First-principles data

When monoclinic In₂GaAl₃N₆ (Cm) (-3.6% biaxial (001) strain at constant perpendicular cell length) is calculated with DFT-PBE, the average nearest-neighbor distance is 1.909 Å, the minimum first-shell distance around Ga is 1.924 Å and the distance from Ga to its farthest first-shell neighbor is 1.993 Å.

When trigonal IrRhCo₈ (P3m1) (+1.5% biaxial (0001) strain at constant perpendicular cell length) is calculated with DFT-PBE, the average nearest-neighbor distance is 2.518 Å, the minimum first-shell distance around Ir is 2.623 Å and the distance from Ir to its farthest first-shell neighbor is 2.633 Å.